First-principles data

## loss of one H atom from adsorbed SiHF to the Mo(321) surface, leaving SiF* and H*
RPBE//rev-vdW-DF2 results
remark: not checked against measurements
reaction energy (each species adsorbed separately): -0.51 eV

## loss of one H atom from adsorbed CH2CHCH2 to the Ru(0001) surface, leaving CH2CHCH* and H*
r²SCAN+rVV10//rev-vdW-DF2 results
remark: not checked against measurements
reaction energy (each species adsorbed separately): -0.40 eV

## amorphous SiO2 with 4.1 OH per nm², reaction [C4H11O2Si]* + Ru(tmm)(CO)3 → [C4H11O2Si]Ru(tmm)(CO)2* + CO (Ru(tmm)(CO)3 = tricarbonyl(trimethylenemethane)ruthenium) at a full inhibitor layer of butyltrihydroxysilane (bound by Si(nBu)(OH)3 + H* → SiC4H11O2* + H2O; 2.8 per nm²), less one molecule per cell,, 1.45 nm² cell
ωB97M-V//r²SCAN+rVV10 results
remark: not checked against measurements; one patch of a glass that a learned potential made; the slab has a lower form
reaction energy (from the separated reactants to the adsorbed products): 0.54 eV
reaction energy (from the separated reactants to the separated products): 0.74 eV